Calculated properties

Calculations on Si on P's site in ZnGaPS (R3m) with r²SCAN, against HSE06's band edges yield a Si acceptor level above the valence band maximum of 0.58 eV and a deepest defect level measured from the nearest band edge of 0.58 eV.